Relaxed structures from a DFT study of one H2 molecule in amorphous Na2Si2O5

They can include metastable forms, forms that only their symmetry keeps from distorting, and reference structures, such as a clean host or a free molecule. Many lattices were held, and may come from another functional. Learned potentials proposed many of the starting structures, and made any amorphous part.

A cell of the film with one added H2 (2 H, 24 Na, 60 O and 24 Si atoms), relaxed in r2SCAN+rVV10:
110
Lattice="11.2105 -0.1747 -0.1091 -0.1745 11.1245 -0.1094 -0.1014 -0.1019 11.551" pbc="T T T"
Si 7.423 4.876 -0.012
O 6.477 6.304 0.098
Na 9.227 8.098 0.301
Na 0.559 1.404 0.404
Si 2.068 4.437 0.635
O 1.425 10.324 0.613
Na 5.992 2.646 0.705
Na 9.867 3.536 1.089
O 5.95 8.66 1.278
O 1.249 3.327 1.415
O 7.647 4.169 1.393
O 8.554 0.149 1.465
Si 6.308 7.064 1.511
O 2.755 5.502 1.714
Na 3.316 1.584 1.893
O 10.919 8.48 1.855
Si 0.537 9.99 1.98
O 5.25 0.062 2.069
Na 0.672 6.655 2.109
O 11.075 0.053 2.246
O 7.774 7.061 2.232
O 5.194 6.337 2.421
Si 5.428 9.729 2.441
O 4.671 3.686 2.483
Si 4.092 5.142 2.622
Si 9.564 0.595 2.664
O 9.702 2.128 3.008
O 4.118 8.911 2.997
O 1.673 10 3.163
Na 8.24 3.852 3.503
O 9.92 6.075 3.489
Na 5.417 1.817 3.561
Na 0.762 2.973 3.645
Si 8.435 6.814 3.711
O 6.485 9.712 3.686
Si 2.791 9.07 3.836
O 8.894 10.934 3.945
O 2.074 7.613 4.049
O 2.848 1.945 4.12
O 3.625 5.457 4.22
O 8.744 8.353 4.221
Na 10.985 8.27 4.342
O 0.992 5.352 4.546
Si 7.895 9.73 4.484
O 7.587 5.994 4.761
Si 2.333 6.199 4.849
Na 5.769 4.831 4.931
Si 10.593 5.395 4.928
O 6.932 2.742 5.043
O 9.99 3.962 5.189
Na 9.06 1.974 5.283
O 3.176 9.702 5.288
Si 3.207 1.852 5.636
O 4.808 1.417 5.914
O 10.463 6.558 6.001
O 7.632 9.886 6.035
O 0.538 9.726 6.075
Na 5.389 10.349 6.218
Si 1.998 10.245 6.31
Si 6.209 2.26 6.382
O 2.57 6.581 6.412
O 2.295 0.755 6.464
O 3.02 3.259 6.509
Na 9.821 10.542 6.541
Na 8.551 4.763 6.787
Na 8.409 7.704 6.845
O 5.551 3.654 7.067
O 7.031 1.46 7.471
Si 4.05 3.662 7.7
Na -0.008 8.02 7.724
O 2.516 9.792 7.787
Si 2.979 6.502 7.976
O 3.874 5.187 8.213
O 9.418 9.118 8.316
Na 7.361 10.444 8.337
O 3.933 7.721 8.446
O 8.04 6.263 8.536
O 10.438 0.47 8.639
Na 1.473 0.645 8.592
O 5.069 10.149 8.579
O 9.633 4.158 8.799
Si 3.74 9.338 8.761
O 3.898 2.651 8.927
O 1.659 6.441 8.898
Na 5.95 5.841 9.302
Si 10.136 10.171 9.263
Na 5.664 1.286 9.355
Na 8.158 2.485 9.384
Si 9.171 5.551 9.417
Na 10.914 2.548 9.499
O 10.499 6.593 9.656
O 0.506 9.809 9.677
H 7.441 8.18 9.767
O 1.698 1.956 10.236
H 7.027 8.619 10.22
Si 0.783 6.507 10.28
O 3.084 9.508 10.272
Si 3.2 2.423 10.443
O 6.634 3.889 10.4
O 7.307 0.428 10.598
Si 1.552 9.351 10.813
O 9.464 10.235 10.78
O 8.771 5.431 11.037
O 4.187 1.453 11.22
O 9.57 1.745 11.247
O 3.16 3.915 11.17
O 1.318 7.775 11.152
O 0.894 5.26 11.3
Na 5.153 10.612 11.251
Si 8.689 0.418 11.398

A cell of the film with one added H2 (2 H, 24 Na, 60 O and 24 Si atoms), relaxed in r2SCAN+rVV10:
110
Lattice="11.2105 -0.1747 -0.1091 -0.1745 11.1245 -0.1094 -0.1014 -0.1019 11.551" pbc="T T T"
Si 7.436 4.899 -0.009
O 6.507 6.346 0.083
Na 9.234 8.077 0.291
Na 0.557 1.4 0.413
Si 2.063 4.435 0.627
O 1.42 10.32 0.615
Na 6.001 2.673 0.696
Na 9.873 3.543 1.098
O 5.952 8.678 1.276
O 1.241 3.332 1.412
O 7.65 4.2 1.401
O 8.548 0.16 1.478
Si 6.312 7.084 1.505
O 2.753 5.502 1.701
Na 3.346 1.581 1.879
O 10.916 8.476 1.858
Si 0.533 9.986 1.982
O 5.248 0.071 2.07
Na 0.672 6.653 2.112
O 7.771 7.078 2.238
O 11.072 0.051 2.252
O 5.19 6.345 2.394
Si 5.427 9.741 2.444
O 4.678 3.694 2.474
Si 4.094 5.148 2.607
Si 9.565 0.601 2.673
O 9.711 2.135 3.015
O 4.119 8.92 3.001
O 1.668 9.999 3.167
Na 8.247 3.865 3.507
O 9.912 6.08 3.497
Na 5.446 1.824 3.55
Na 0.781 2.966 3.644
Si 8.43 6.825 3.717
O 6.487 9.723 3.686
Si 2.79 9.072 3.838
O 2.071 7.614 4.048
O 9.068 -0.179 4.067
O 2.881 1.935 4.101
O 3.624 5.464 4.204
O 8.747 8.363 4.225
Na 10.987 8.281 4.353
O 0.988 5.35 4.545
Si 7.894 9.737 4.489
O 7.574 6.009 4.765
Si 2.331 6.197 4.842
Na 5.763 4.826 4.928
Si 10.588 5.404 4.935
O 6.944 2.75 5.048
O 9.974 3.978 5.206
Na 9.071 1.985 5.29
O 3.175 9.701 5.291
Si 3.238 1.848 5.618
O 4.833 1.405 5.91
O 10.473 6.572 6.004
O 7.628 9.886 6.041
O 0.543 9.742 6.094
Na 5.392 10.335 6.228
Si 2.006 10.259 6.314
Si 6.229 2.253 6.385
O 2.572 6.574 6.406
O 2.308 0.771 6.451
O 3.075 3.269 6.468
Na 9.811 10.545 6.551
Na 8.503 4.765 6.784
Na 8.394 7.713 6.864
O 5.581 3.644 7.089
O 7.052 1.45 7.471
H 0.964 3.605 7.569
Si 4.069 3.662 7.694
H 0.305 3.946 7.696
Na -0.016 8.033 7.734
O 2.537 9.825 7.793
Si 2.982 6.499 7.969
O 3.884 5.186 8.204
O 9.401 9.124 8.331
O 3.931 7.725 8.432
Na 7.37 10.446 8.353
O 8.023 6.269 8.544
Na 1.456 0.668 8.575
O 5.089 10.134 8.606
O 10.425 0.474 8.655
O 9.61 4.159 8.795
Si 3.746 9.339 8.769
O 3.879 2.646 8.912
O 1.667 6.445 8.896
Na 5.94 5.848 9.309
Si 10.128 10.173 9.274
Na 5.67 1.289 9.35
Na 8.155 2.485 9.389
Si 9.162 5.559 9.412
Na 10.908 2.551 9.532
O 10.502 6.588 9.634
O 0.499 9.807 9.677
O 1.702 1.928 10.254
Si 0.782 6.505 10.271
O 3.079 9.497 10.276
Si 3.2 2.413 10.439
O 6.639 3.909 10.41
O 7.31 0.435 10.603
Si 1.545 9.348 10.813
O 9.456 10.23 10.794
O 8.79 5.437 11.04
O 4.209 1.459 11.208
O 3.154 3.908 11.161
O 1.305 7.773 11.152
Na 5.157 10.605 11.246
O 9.571 1.745 11.262
O 0.89 5.253 11.287
Si 8.687 0.42 11.41

A cell of the film with one added H2 (2 H, 24 Na, 60 O and 24 Si atoms), relaxed in r2SCAN+rVV10:
110
Lattice="11.2105 -0.1747 -0.1091 -0.1745 11.1245 -0.1094 -0.1014 -0.1019 11.551" pbc="T T T"
Si 7.438 4.893 -0.016
O 6.517 6.345 0.076
Na 9.248 8.064 0.276
Na 0.559 1.4 0.385
Si 2.068 4.426 0.632
O 1.426 10.319 0.614
Na 5.959 2.696 0.692
Na 9.868 3.535 1.085
O 5.949 8.671 1.277
O 1.252 3.316 1.413
O 7.643 4.195 1.395
O 8.545 0.177 1.472
Si 6.315 7.077 1.501
O 2.749 5.499 1.709
O 10.914 8.481 1.85
Na 3.317 1.558 1.9
Si 0.532 9.991 1.978
O 5.236 0.062 2.074
Na 0.669 6.657 2.114
O 11.071 0.056 2.246
O 7.775 7.073 2.233
O 5.195 6.332 2.388
Si 5.421 9.732 2.444
O 4.663 3.686 2.489
Si 4.089 5.146 2.613
Si 9.565 0.611 2.667
O 9.716 2.144 3.012
O 4.114 8.903 2.994
O 1.667 9.997 3.164
Na 5.458 1.824 3.544
Na 8.251 3.882 3.503
O 9.919 6.093 3.493
Na 0.777 2.953 3.652
Si 8.435 6.836 3.713
O 6.478 9.722 3.689
Si 2.787 9.065 3.834
O 2.062 7.611 4.049
O 9.058 -0.169 4.057
O 2.843 1.911 4.132
O 3.625 5.471 4.211
O 8.748 8.376 4.211
Na 10.983 8.31 4.343
Si 7.891 9.745 4.483
O 0.989 5.348 4.566
O 7.581 6.023 4.765
Na 5.766 4.841 4.928
Si 10.589 5.429 4.938
Si 2.332 6.201 4.852
O 6.953 2.769 5.042
O 9.959 4.01 5.215
Na 9.061 1.989 5.277
O 3.179 9.687 5.287
Si 3.237 1.838 5.64
O 4.845 1.421 5.893
O 10.483 6.609 5.994
O 7.629 9.891 6.036
O 0.54 9.771 6.079
Na 5.389 10.345 6.217
H -0.074 2.655 6.331
Si 2.016 10.237 6.321
Si 6.234 2.268 6.376
O 2.587 6.585 6.413
O 2.374 0.737 6.512
H 0.178 1.955 6.471
O 3.05 3.253 6.499
Na 9.806 10.559 6.551
Na 8.495 4.761 6.788
Na 8.4 7.708 6.855
O 5.573 3.654 7.075
O 7.057 1.464 7.462
Si 4.068 3.656 7.7
Na -0.002 8.044 7.733
O 2.512 9.733 7.79
Si 2.991 6.495 7.979
O 3.88 5.177 8.213
O 9.398 9.113 8.332
Na 7.364 10.442 8.333
O 8.034 6.26 8.543
O 3.958 7.7 8.463
Na 1.467 0.619 8.604
O 5.07 10.138 8.58
O 10.436 0.455 8.666
O 9.638 4.16 8.78
Si 3.746 9.316 8.769
O 3.911 2.645 8.926
O 1.668 6.439 8.896
Na 5.672 1.279 9.347
Na 5.946 5.852 9.304
Si 10.126 10.156 9.281
Na 8.158 2.493 9.383
Si 9.177 5.55 9.406
Na 10.907 2.538 9.481
O 10.508 6.59 9.647
O 0.497 9.787 9.688
O 1.7 1.958 10.223
Si 0.789 6.497 10.276
O 3.083 9.496 10.276
Si 3.203 2.416 10.438
O 6.635 3.907 10.404
O 7.31 0.424 10.591
Si 1.551 9.336 10.819
O 9.454 10.221 10.801
O 8.798 5.416 11.033
O 4.187 1.442 11.214
O 9.572 1.742 11.241
O 3.169 3.904 11.174
O 1.32 7.761 11.16
O 0.898 5.243 11.287
Na 5.161 10.609 11.253
Si 8.686 0.419 11.401

A cell of the film with one added H2 (2 H, 24 Na, 60 O and 24 Si atoms), relaxed in r2SCAN+rVV10:
110
Lattice="11.2105 -0.1747 -0.1091 -0.1745 11.1245 -0.1094 -0.1014 -0.1019 11.551" pbc="T T T"
Si 7.411 4.702 0.006
O 6.486 6.142 0.14
Na 9.265 8.051 0.227
Na 0.599 1.4 0.468
O 1.398 10.335 0.624
Na 6.272 2.215 0.676
Si 2.063 4.473 0.673
Na 9.89 3.518 1.085
O 6.046 8.536 1.248
O 1.201 3.389 1.448
O 7.637 3.982 1.403
O 8.596 0.126 1.454
Si 6.365 6.948 1.533
O 2.792 5.493 1.768
O 10.893 8.454 1.816
O 5.658 0.015 1.936
Na 3.192 2.054 1.984
Si 0.516 9.96 1.983
Na 0.689 6.655 2.161
O 11.075 0.029 2.296
O 7.832 6.942 2.252
Si 5.573 9.667 2.367
O 5.237 6.303 2.488
O 4.698 3.66 2.56
Si 9.561 0.574 2.684
Si 4.125 5.115 2.684
O 4.13 9.028 2.857
H 3.99 0.264 3.048
O 9.665 2.11 3.026
O 1.62 9.908 3.19
H 3.493 0.574 3.521
Na 5.661 1.82 3.463
Na 8.262 3.872 3.526
O 9.978 6.058 3.524
Na 0.568 3.104 3.71
Si 8.496 6.798 3.743
O 6.51 9.551 3.698
Si 2.856 9.081 3.794
O 2.206 7.599 4.047
O 8.857 10.924 3.958
O 2.552 2.252 4.205
O 8.817 8.343 4.215
O 3.675 5.426 4.284
Na -0.15 8.444 4.462
Si 7.909 9.679 4.5
O 1.034 5.398 4.589
O 7.654 6.001 4.817
Si 2.397 6.204 4.888
Na 5.805 4.9 5.006
Si 10.639 5.397 4.971
O 6.957 2.818 5.096
O 10.06 3.945 5.199
O 3.235 9.728 5.246
Na 9.059 1.976 5.307
Si 3.093 1.999 5.642
O 4.72 1.566 5.769
O 7.643 9.845 6.05
O 10.466 6.543 6.053
O 0.618 9.692 6.113
Si 2.068 10.266 6.289
Na 5.424 10.482 6.315
O 2.292 0.778 6.415
Si 6.129 2.309 6.362
O 2.616 6.588 6.451
Na 9.864 10.493 6.501
O 2.934 3.312 6.645
Na 8.603 4.771 6.794
Na 8.393 7.666 6.911
O 5.499 3.684 7.106
O 6.872 1.397 7.424
Na 0.017 8.026 7.732
Si 4.016 3.684 7.789
O 2.638 9.888 7.768
Si 2.967 6.515 8.028
O 3.845 5.199 8.332
O 9.44 9.105 8.304
Na 7.386 10.439 8.359
O 3.908 7.736 8.502
O 10.405 0.479 8.611
Na 1.471 0.677 8.554
O 8.019 6.205 8.603
O 5.148 10.112 8.685
O 9.679 4.14 8.786
Si 3.778 9.359 8.797
O 1.603 6.473 8.894
O 3.909 2.648 8.998
Si 10.147 10.175 9.238
Na 8.238 2.416 9.319
Na 5.735 1.425 9.428
Na 5.948 5.744 9.362
Na 10.958 2.543 9.533
Si 9.165 5.49 9.46
O 0.528 9.849 9.648
O 10.451 6.582 9.745
O 1.72 1.897 10.278
Si 0.763 6.54 10.301
O 3.083 9.549 10.286
O 6.645 3.731 10.39
Si 3.214 2.385 10.509
O 7.348 0.463 10.61
Si 1.55 9.393 10.811
O 9.468 10.206 10.754
O 8.768 5.261 11.068
O 1.309 7.819 11.139
O 9.636 1.715 11.249
O 3.141 3.878 11.233
Na 5.166 10.557 11.161
O 4.21 1.435 11.293
O 0.926 5.308 11.33
Si 8.737 0.402 11.398

A cell of the film with one added H2 (2 H, 24 Na, 60 O and 24 Si atoms), relaxed in r2SCAN+rVV10:
110
Lattice="11.2105 -0.1747 -0.1091 -0.1745 11.1245 -0.1094 -0.1014 -0.1019 11.551" pbc="T T T"
Si 7.406 4.746 -0.009
O 6.464 6.174 0.08
Na 9.23 8.145 0.33
Na 0.572 1.413 0.449
Si 2.033 4.465 0.62
O 1.366 10.348 0.577
Na 6.131 2.384 0.761
Na 9.885 3.546 1.12
O 5.893 8.561 1.127
O 1.208 3.369 1.416
O 7.628 4.054 1.402
O 8.621 0.132 1.48
Si 6.301 6.997 1.459
O 2.746 5.529 1.68
Na 3.354 1.615 1.848
O 5.329 0.024 1.921
O 10.923 8.506 1.892
Si 0.561 10.003 1.987
Na 0.647 6.662 2.104
O 7.766 7.045 2.197
O 11.134 0.082 2.299
Si 5.491 9.684 2.29
O 4.63 3.666 2.372
O 5.2 6.305 2.414
Si 4.082 5.121 2.576
Si 9.604 0.588 2.696
O 9.689 2.123 3.04
O 4.213 8.944 3.022
O 1.75 9.997 3.114
O 9.905 6.026 3.445
O 6.706 9.589 3.365
Na 5.354 1.913 3.538
Na 8.2 3.836 3.524
Na 0.756 2.967 3.648
Si 8.436 6.791 3.68
Si 2.855 9.069 3.819
O 2.132 7.61 4.014
O 8.961 10.902 3.972
O 2.96 2.012 4.116
O 3.614 5.411 4.183
O 8.798 8.304 4.235
H 5.531 10.993 4.331
Na 11.026 8.247 4.368
Si 7.923 9.681 4.404
O 0.981 5.359 4.479
H 4.992 0.007 4.584
O 7.58 5.973 4.728
Si 2.333 6.18 4.804
Si 10.586 5.366 4.887
Na 5.732 4.901 4.984
O 6.811 2.758 5.078
O 9.997 3.93 5.173
Na 8.973 1.974 5.311
O 3.158 9.707 5.288
Si 3.145 1.916 5.666
O 7.518 9.874 5.925
O 10.446 6.519 5.969
O 4.686 1.494 6.156
O 0.561 9.658 6.167
O 2.133 0.801 6.335
Si 1.995 10.282 6.303
O 2.533 6.537 6.376
Si 6.125 2.326 6.456
O 2.903 3.326 6.527
Na 5.393 10.461 6.49
Na 9.796 10.514 6.479
Na 8.624 4.809 6.786
Na 8.265 7.724 6.882
O 5.478 3.741 7.117
O 6.997 1.529 7.514
Si 3.954 3.703 7.714
Na -0.121 7.983 7.726
O 2.653 10.046 7.776
Si 2.879 6.519 7.956
O 3.768 5.213 8.269
O 9.347 9.152 8.28
O 3.794 7.772 8.385
Na 7.354 10.528 8.421
Na 1.414 0.702 8.531
O 10.366 0.502 8.611
O 7.992 6.216 8.562
O 5.154 10.045 8.729
O 9.688 4.184 8.777
Si 3.739 9.373 8.784
O 3.828 2.66 8.916
O 1.537 6.476 8.855
Si 10.097 10.191 9.223
Na 8.31 2.44 9.338
Na 5.923 5.695 9.3
Si 9.141 5.527 9.438
Na 5.798 1.693 9.519
Na 10.957 2.589 9.544
O 0.469 9.822 9.611
O 10.411 6.632 9.714
O 1.685 1.885 10.261
Si 0.715 6.538 10.274
O 3.033 9.53 10.266
Si 3.169 2.413 10.444
O 6.649 3.744 10.39
O 7.322 0.503 10.653
O 9.438 10.233 10.748
Si 1.498 9.381 10.776
O 8.754 5.301 11.046
O 3.086 3.92 11.128
O 1.262 7.809 11.13
Na 5.146 10.61 11.1
O 4.201 1.491 11.217
O 9.623 1.745 11.266
O 0.855 5.289 11.29
Si 8.719 0.434 11.42
